scandium monosulfide [P63/mmc, hexagonal], In on the Sc site (InSc), 1 in 16 by SOGGA => density of states within about 0.4 eV of the Fermi level 0.404 states/eV per atom
AlB2-type zirconium diboride by r2SCAN+rVV10 => density of states within about 0.4 eV of the Fermi level 0.099 states/eV per atom
scandium platinum germanide (Sc2Pt5Ge) [Pbam, orthorhombic], Zr on the Sc site (ZrSc), 1 in 8 by r2SCAN+D3(BJ) => density of states within about 0.4 eV of the Fermi level 0.538 states/eV per atom
Ba2GaBi5 [I4mm], Al substituting for Ga, 1 in 4 by HSE06 (remark: doubtful) => density of states within about 0.4 eV of the Fermi level 0.439 states/eV per atom
Cu2SiSe4 [I-42m, tetragonal], neutral Cu vacancy defect (VCu), 35-atom cell by HISS => density of states within about 0.4 eV of the Fermi level 0.615 states/eV per atom
TaPd9Sb2 [P4/mmm], Zn substituting for Pd (site 1 of 4), 11.1% Zn by HSE06 => density of states within about 0.4 eV of the Fermi level 0.504 states/eV per atom
copper tin sulfide (CuSn2S4) [I41/amd, tetragonal] by LDA => density of states within about 0.4 eV of the Fermi level 0.363 states/eV per atom
Ag-In-Au compound Ag6InAu [Pmm2, orthorhombic] by SG4 => density of states within about 0.4 eV of the Fermi level 0.285 states/eV per atom
HfTiNi4 [F-43m], Cu substituting for Ni, 1 in 16 by r2SCAN => density of states within about 0.4 eV of the Fermi level 0.972 states/eV per atom
Mg-Y-Ag compound Mg2YAg [Cmcm, orthorhombic], neutral O interstitial defect (O(i)), 32-atom cell by LDA => density of states within about 0.4 eV of the Fermi level 0.586 states/eV per atom
Ti2ZrMoSe8, sheet by LDA => density of states within about 0.4 eV of the Fermi level 0.499 states/eV per atom, spin polarisation near the Fermi level 10.94 %, largest spin moment on one atom 1.012 μB
La-Sc-Al compound LaSc5Al4 [P4/mmm, tetragonal], Ba on the La site (BaLa), 1 in 4 by HSE06 => density of states within about 0.4 eV of the Fermi level 0.468 states/eV per atom
dimanganese boride [I4/mcm, tetragonal], Mg on the Mn site (MgMn), 1 in 16 by PBEsol (remark: doubtful) => density of states within about 0.4 eV of the Fermi level 0.909 states/eV per atom, spin polarisation near the Fermi level 5.95 %, net spin moment of the cell 3.439 μB, largest spin moment on one atom 0.983 μB
L12 AuCu3 [Pm-3m, cubic], Ag on the Cu site (AgCu), 1 in 24 by HSE06 => density of states within about 0.4 eV of the Fermi level 0.230 states/eV per atom
Zr3Ti3GeSi2 [P31m], neutral Zr vacancy, 27-atom cell by PBEsol => density of states within about 0.4 eV of the Fermi level 0.842 states/eV per atom
TiMo3N4 [P63/mmc], O substituting for N (next to 6 Mo), 1 in 16 by r2SCAN+D3(BJ)-ATM => density of states within about 0.4 eV of the Fermi level 0.458 states/eV per atom
copper zirconium antimonide (CuZr2Sb3) [P-4m2, tetragonal] by PBEsol => density of states within about 0.4 eV of the Fermi level 0.565 states/eV per atom
hafnium cobalt silicide (Hf3Co4Si4) [Immm, orthorhombic] by HISS => density of states within about 0.4 eV of the Fermi level 0.346 states/eV per atom
bismuth sulfide (Bi3S4) [C2/m, monoclinic] by rev-vdW-DF2 => density of states within about 0.4 eV of the Fermi level 0.295 states/eV per atom
full-Heusler Co2FeAl, Sn on the Al site (SnAl), 1 in 8 by r2SCAN (remark: doubtful) => density of states within about 0.4 eV of the Fermi level 0.320 states/eV per atom, spin polarisation near the Fermi level 11.83 %
Zr-Co-Zn compound Zr2CoZn [P4/mmm, tetragonal], neutral Co vacancy defect (VCo), 32-atom cell by PBEsol => density of states within about 0.4 eV of the Fermi level 0.826 states/eV per atom, spin polarisation near the Fermi level 3.32 %, net spin moment of the cell 0.479 μB, largest spin moment on one atom 0.925 μB
Ti-W-Cu compound Ti2WCu [P4/mmm, tetragonal], neutral O interstitial defect (O(i)), 32-atom cell by PBEsol => density of states within about 0.4 eV of the Fermi level 0.900 states/eV per atom
La-Co-Zn compound LaCo2Zn5 [Immm, orthorhombic], neutral Zn interstitial (Zn(i)), 32-atom cell by r2SCAN => density of states within about 0.4 eV of the Fermi level 0.624 states/eV per atom
Hf-Ir-Ni compound Hf5IrNi2 [Fmmm, orthorhombic], neutral Ni on the Hf site (NiHf) (15-fold site), 32-atom cell by PBEsol => density of states within about 0.4 eV of the Fermi level 0.966 states/eV per atom